First-principles data

r²SCAN gives Al4Au3Rb (001) (#123) a surface energy σ of 0.36 J/m².

r²SCAN+rVV10 predicts that Cs3F9Hg2K (#164) (remark: the magnetic order is undecided) has a largest atomic magnetic moment of 0.17 μ_B, a μ_0M_s of 0.04 T, an abs((N_↑ − N_↓)/(N_↑ + N_↓)) at E_F of 100 % and an energetic preference for ferromagnetism over the lowest-lying alternative ordering of 1 meV per magnetic atom.

HSE06 gives ScIn(BO3)2 (R-3) an E_f of -2.66 eV per atom.

r²SCAN gives Be3Ni4Si (01-15) (#166) (non-spin-polarized) an E_vac − E_F of 4.78 eV.

r²SCAN predicts that pseudocubic P4Si3 (#215) has a bulk modulus of 78 GPa.

r²SCAN+rVV10 predicts that As3Te2 (#166) has a mass density of 6.14 g/cm^3, a decomposition energy (negative if stable) of 72 meV atom⁻¹, a cohesive energy per atom of 2.77 eV per atom and a DOS at E_F of 0.38 per eV per atom.

r²SCAN predicts that CaO4Ru (#13) has a cell volume per atom of 12.2 Å^3/atom.

HSE06+D3 gives MgCdTeSe (R3m) a calculated min. direct gap of 1.92 eV, a mass density of 4.86 g/cm^3 and a decomposition energy (negative if stable) of 109 meV atom⁻¹.